Computed values

Task: estimate the r2SCAN molecular dynamics result for the recoil ejection of Cl from the surface of Mo(110), with half a layer of O in threefold hollows (2×1), then modified (added Cl: 7.2 per nm²) (chlorine at the very top of the slab, attached through 3 Cl–Mo bonds, recoiling perpendicularly outward, 0 K, 1.12 nm² cell) (remark: not checked against measurements).
Answer: outward kinetic energy of escaped chlorine (estimated, 4.559 eV recoil) 1.41 eV